Within r2SCAN molecular dynamics, the recoil ejection of Br from the surface of rearranged form of amorphous InGaZnO4 with OH, then modified (OH replaced by Br: 0.9 per nm²) (kick along the outward normal to the Br atom, which has 1 Br-In bond to the surface and is outermost, 1.16 nm² cell at 0 K) (remark: not checked against measurements; it probably comes clear as an ion, and the cost of making it neutral is counted; a learned potential made the glass) is found to have an estimated outward kinetic energy of the ejected Br atom after a recoil of 4.526 eV of 0.22 eV.